Simulation summary

Formula; Symmetry; Functional; Remark; Formation energy referenced to the Fm-3m phases of Ba2CaRuO6 and Sr2CaRuO6 [meV per atom]
RuCaSrBaO6; No. 216; SevenNet-0 (machine-learned potential); "not the ground state; doubtful: the cell and its end members may not have kept one structure"; 3.563